At the r2SCAN+rVV10 level, the reaction Al-O-H* + LaCp3 → Al-O-La(C5H5)2* + CpH (next cycle's ligand exchange; following O-H* + AlMe3 → O-AlMe2* + CH4 and then O-AlMe2* + H2O → O-AlMe(OH)* + CH4 and then O-AlMe(OH)* + H2O → O-Al(OH)2* + CH4; the grafted Al is bonded to one O and one OH of the surface) on α-cristobalite SiO2(101) with 4.9 single silanols per nm² (1.63 nm² cell) (remark: not checked against measurements; the reference surface relaxed to a lower form; the starting fragment isn't quite the equation's) shows an adsorption energy before reaction (negative if bound) of -1.58 eV, a reaction energy (from the separated reactants to the separated products) of -0.84 eV, a reaction energy (from the separated reactants to the adsorbed products, before desorption) of -1.76 eV and a desorption energy of the gaseous product of 0.92 eV.
At the HSE06-D3(BJ)//r2SCAN+rVV10 level, the reaction O-H* + NiCp2 → O-Ni(C5H5)* + CpH (first ligand exchange) on hydroxylated α-Al2O3(0001) surface (15.3 bridging OH nm⁻²) (1.37 nm² supercell) (remark: not checked against measurements) shows an adsorption energy before reaction (negative if bound) of -0.83 eV, a reaction energy (from the separated reactants to the separated products) of 0.96 eV, a reaction energy (from the separated reactants to the separated products, at the best site found) of -0.03 eV, a reaction energy (from the separated reactants to the adsorbed products, before desorption) of 0.20 eV and a desorption energy of the gaseous product of 0.76 eV.